First-principles data

## Pd2SrGe2 (I4/mmm)
DFT (PBE) results
heat of formation: -0.7 eV per atom

## Sc4Al3N7 (R-3m), -4.5% biaxial strain in the (0001) plane, other dimensions held
PET-MAD-S 1.6 (machine-learned potential) results
strain energy per atom: 80.15 meV atom⁻¹
average of the two in-plane principal stresses (tension taken as positive): -31.80 GPa